{"compound": "C6Cl4S4", "space_group": "#14", "method": "r2SCAN+D3(BJ)", "ρ [g cm⁻³]": 2.031, "average distance from each atom to its closest neighbor [Å]": 1.561, "unit-cell parameter a [Å]": 9.022, "b lattice parameter [Å]": 3.819, "lattice parameter c [Å]": 16.38, "conventional-cell β [degrees]": 97.71}
{"compound": "AgAuBr6Rb8", "space_group": "#71", "method": "HSE06", "ρ [g cm⁻³]": 3.475, "average distance from each atom to its closest neighbor [Å]": 3.496, "unit-cell parameter a [Å]": 9.950, "b lattice parameter [Å]": 9.995, "lattice parameter c [Å]": 14.11, "⟨d⟩ from the Rb site to its 6 NNs [Å]": 3.527}